Simulation summary

At the PBEsol on HSE06 geometries level, F on O's site next to N on O's site in HfO2 (Pca21) (charge +1, spin 1/2, on the O site with 3 Hf at a mean 2.10 Å and the O site with 3 Hf at a mean 2.10 Å, about C1 symmetry, nucleus: Hf with 5 O at 2.03 to 2.20 Å, 1 N at 2.16 Å and 1 F at 2.34 Å, 2.16 Å from the atom with the most spin) (remark: the electron may be partly the host's own; the isotropic part lacks core polarization) shows an isotropic ¹⁷⁷Hf hyperfine coupling a of -13.7 MHz and an axial ¹⁷⁷Hf hyperfine coupling b (A∥ = a + 2b) of -0.62 MHz.